Calculated properties

- Si-I, point defect Se_{Si}, charge +1, spin 1/2, about Td symmetry, nucleus: Si with 3 Si at 2.34 Å and 1 Se at 2.53 Å, with the most spin, mean of 4 alike: DD-PBE0 on HSE06 geometries ∫(ρ↑ − ρ↓) dV over the atom's Voronoi cell 0.108 electrons